Lu/Ta co-doped orthorhombic Pbcn Hf0.5Zr0.5O2 with 3.12% Lu and 3.12% Ta on the cation sites, σ = 0, single SQS configuration, Hf15Zr15LuTaO64 by PBEsol (remark: not checked against measurements) => relative energy (polar Pca2_1 phase = 0) 79.4 meV per formula unit